Simulation summary

tetragonal Mg$_{2}$Pt$_{4}$Pd$_{2}$B (space group I4/mmm)
functional: DFT-r2SCAN
remark: doubtful: the average over energy may be far from the value at the Fermi level itself, and can even change the other way
average DOS within approximately ±0.2 eV of the Fermi level: 0.453 states/eV per atom